Computed values

crystal & symmetry & case & method & electron affinity [eV] \\
\hline
CaZnO2(001) surface & Pnma & 16.0 Å thick film & TM & 4.40 \\
Lu2ZrO5(001) surface & Cmcm & 10.7 Å thick film & HSE06 & 1.07 \\
CsH2I(100) surface & Pmmn & 10.8 Å thick film & GGA-PBEsol & 1.22 \\
Cd2Hg2ZnS5(010) surface & Cm & 8.1 Å thick film & SOGGA & 4.43 \\
Cu2HgSiSSe3 & Cm & (010) surface, 8.0 Å film & LDA & 4.44 \\
LiTiSi2O6(001) surface & C2/c & 5.0 Å thick film & r2SCAN+D3(BJ) & 4.49 \\
Mg5SSe4(010) surface & Immm & 10.8 Å thick film & r2SCAN+D3(BJ) & 2.85 \\
Rb5ClI4(010) surface & Immm & 10.8 Å thick film & GGA-PBEsol & 1.66 \\
InAl2P2Sb & I-4m2 & (100) surface, 4.1 Å film & LAK & 3.23 \\
Ti2N2O(010) surface & Cmc2_1 & 12.0 Å thick film & LDA & 3.06 \\
CsNaPH & P3m1 & (11-20) surface, 5.1 Å film & r2SCAN+D3(BJ) & 1.23 \\
ZnTiO3 & P-1 & (010) surface, 9.7 Å film & optB86b-vdW & 4.02 \\
HfSn3S4Se4 & Cm & sheet, 1 layer & TM & 5.67 \\
lithium superoxide (LiO2) & Pbca & (001) slab, 11.0 Å thick film & r²SCAN & 4.62 \\
CdZn3Te4 & R3m & (11-20) surface, 8.7 Å film & GGA-PBEsol & 3.52 \\
Mg4CdTe5 & R3m & (11-20) surface, 6.8 Å film & GGA-PBEsol & 3.53 \\